{"formula": "MnPt7Si2 (1 0 0)", "sg": "I4/mmm", "case": "3.9-Å-thick slab", "xc": "r2SCAN+rVV10", "remark": "not the ground state", "work function φ [eV]": 5.18}
{"formula": "Ca3Mg3In2Ga (10-10)", "sg": "P-62m", "case": "20.6-Å-thick slab", "xc": "r2SCAN", "work function φ [eV]": 3.17}
{"formula": "V5W2Cr (1 0 0)", "sg": "I4/mmm", "case": "8.5-Å-thick slab", "xc": "HSE06", "work function φ [eV]": 4.93}
{"formula": "TaCo2Ni", "case": "(0001) thin film, about 12 Å thick, orientation given in the ordered crystal's axes, with copper in place of the outermost cobalt", "xc": "r2SCAN", "work function φ [eV]": 4.74}
{"formula": "Sc3Zn4Al2 (0 1 0)", "sg": "C2/m", "case": "4.3-Å-thick slab", "xc": "HSE06", "remark": "doubtful: the cells may differ in a second way, such as a distortion that only some of them made, so their differences needn't come from the stated change", "work function φ [eV]": 4.15}
{"formula": "ZrRhCuIn", "case": "(110) thin film, approx. thickness 9 Å, Ag instead of the outermost Cu", "xc": "LDA", "work function φ [eV]": 4.08}
{"formula": "HfNbPd (1 0 0)", "sg": "P4/nmm", "case": "5.1-Å-thick slab", "xc": "LDA", "work function φ [eV]": 3.64}
{"formula": "Au4AgSn", "case": "(010) thin film, ca. 13 Å thick, in the ordered crystal's own setting", "xc": "r2SCAN", "work function φ [eV]": 4.87}
{"formula": "Pd5Zn6 (1 1 0)", "sg": "C2/m", "case": "10.5-Å-thick slab", "xc": "r2SCAN", "work function φ [eV]": 4.18}
{"formula": "Hf3ZrCN2 (11-20)", "sg": "R3m", "case": "8.0-Å-thick slab", "xc": "LDA", "work function φ [eV]": 3.13}
{"formula": "NbRhPt3 (0 0 1)", "sg": "Cmcm", "case": "7.7-Å-thick slab", "xc": "PBEsol", "work function φ [eV]": 5.06}
{"formula": "InSnBi (1 0 0)", "sg": "I4mm", "case": "3.6-Å-thick slab", "xc": "r2SCAN", "work function φ [eV]": 4.04}
{"formula": "YCuP (11-20)", "sg": "P-6m2", "case": "5.8-Å-thick slab", "xc": "v2-sregTM", "work function φ [eV]": 3.82}
{"formula": "Ca2Au6Sb (10-10)", "sg": "P-3m1", "case": "22.0-Å-thick slab", "xc": "HSE06", "work function φ [eV]": 3.74}
{"formula": "CoSe", "case": "2D form", "xc": "r2SCAN", "work function φ [eV]": 4.48}
{"formula": "ZrIrAs (10-10)", "sg": "P-62m", "case": "11.4-Å-thick slab", "xc": "PBEsol", "work function φ [eV]": 3.72}
{"formula": "Ir3Zn (11-20)", "sg": "P-6m2", "case": "4.1-Å-thick slab", "xc": "r2SCAN", "work function φ [eV]": 4.72}
{"formula": "HfPtNiZn (1 0 0)", "sg": "I-4m2", "case": "9.9-Å-thick slab", "xc": "mBEEF", "work function φ [eV]": 4.36}
{"formula": "half-Heusler ZrNiGe (1 1 0)", "case": "8.2-Å-thick slab", "xc": "rVV10", "remark": "doubtful", "work function φ [eV]": 4.00}
{"formula": "Ti3ZnAl (1 1 0)", "sg": "Cmcm", "case": "7.6-Å-thick slab", "xc": "MS-PBEl", "work function φ [eV]": 3.51}
{"formula": "SrMgGe", "sg": "Pnma", "case": "(100) surface, 15.5 Å film", "xc": "PBEsol", "work function φ [eV]": 4.16}
{"formula": "Sc2PBi (11-20)", "sg": "P6_3/mmc", "case": "5.7-Å-thick slab", "xc": "PBEsol", "work function φ [eV]": 3.95}
{"formula": "CrPt5", "case": "(010) thin film, roughly 12 angstroms thick", "xc": "r2SCAN", "work function φ [eV]": 5.44}
{"formula": "Ta2VRu5", "sg": "Pbam", "case": "(100) surface, 13.3 Å film", "xc": "BEEF-vdW", "work function φ [eV]": 4.29}